Formula  Case  Method  Remark  Binding energy offset of the aluminum 2p3/2 photoemission peak from the substrate's own peak [eV]
amorphous Al$_2$O$_3$ surface at a coverage of 7.2 OH per nm²  surface Al atom (bonded to 5 O, and to Cl of the adsorbate; 2.0 Å below the adsorbate-free surface's top heavy atom) beside the adsorbed product of the step O-H* + HfCl4 → O-HfCl3* + HCl, at a coverage of 0.90/nm²  PBEsol ΔSCF on r²SCAN+rVV10 geometries  its lab check passed, but had no case like this; one small patch, and a learned potential made the glass; the surface is metastable, as it has a lower form; the product may have lower forms  0.44